DFT results

Q: What does PET-MAD-S 1.6 (machine-learned potential) give for a free-standing 2D crystal of BiSbSe<sub>2</sub>Te?
A: The energy of mixing from Bi2Se2Te and Sb2Se2Te as such sheets is -0.877 meV/atom.